crystal	symmetry	system	functional	result
TlSnSbBr6	P312	biaxially strained by -1.2% in the (0001) plane	DD-r2SCANH	theoretical direct band gap 3.389 eV
LaCu2Ga2	P4/nmm	on the lattice of SrCu2Ga2	r2SCAN-L	mean density of states in a window of roughly ±0.2 eV centred on EF 0.608 states/eV per atom
Hf4MoGe3	I4/mcm	-	PBEsol	mean density of states in a window of roughly ±0.4 eV centred on EF 0.542 states/eV per atom; VRH shear modulus G 74.32 GPa; Hill-averaged Young's modulus 193.3 GPa; second-order elastic constant C11 300.7 GPa; second-order elastic constant C12 118.8 GPa; second-order elastic constant C13 82.72 GPa
NiZr4N5	I4/m	-	HSE06	mean atomic volume 12 A^3/atom